Calculated properties

* CsCuHg2Se3 in P42/mmc: HSE06 hybrid DFT density 6.75 g/cm³, energy above competing phases 36 meV/atom
* tetragonal MgCdSiS₄ in I4̄: HSE06 hybrid DFT calculated band gap 3.89 eV
* Li2HfMoO4 in I-4m2: r2SCAN meta-GGA volume 9.6 Å³/atom
* cubic cesium iron hydride (CsFeH₃) in Pm3̄m: r2SCAN meta-GGA net moment 0.00 μB/atom
* tetragonal barium chromium sulfide (BaCrS₂) in P4/nmm: r2SCAN meta-GGA energy of formation -1.66 eV/atom
* cubic HfAuAl intermetallic in F4̄3m: DFT (PBE) volume 20.7 Å³/atom
* cubic cesium lithium molybdenum oxide (CsLiMoO₄) in F4̄3m: r2SCAN meta-GGA shear modulus 13.7 GPa, Young's modulus 37 GPa
* orthorhombic cesium nickel oxide (Cs₂NiO₃) in Cmcm: r2SCAN meta-GGA volume 22.2 Å³/atom
* orthorhombic lanthanum gold arsenide (LaAuAs₂) in Pnma: r2SCAN meta-GGA net moment 0.00 μB/atom
* LiRuF4 in I41md: r2SCAN meta-GGA density 4.57 g/cm³, energy above competing phases 36 meV/atom, cohesive energy 4.20 eV/atom
* monoclinic Pr₄N₂Se₃ in C2/c: HSE06 hybrid DFT (remark: 4f levels left out) calculated least direct gap 2.16 eV
* orthorhombic aluminum oxide (Al₂O₃) in Pbcn: HSE06 hybrid DFT net moment 0.00 μB/atom